Calculated properties

Task: estimate the HSE06 result for Rh on Ga's site in zinc-blende GaSb (F-43m).
Answer: minimum Rh–Sb interatomic distance in charge state 0 2.51 angstrom, magnitude of the Rh displacement from its lattice site for defect charge 0 0.25 angstrom, minimum Rh–Sb interatomic distance in charge state -1 2.52 angstrom and magnitude of the Rh displacement from its lattice site for defect charge -1 0.17 angstrom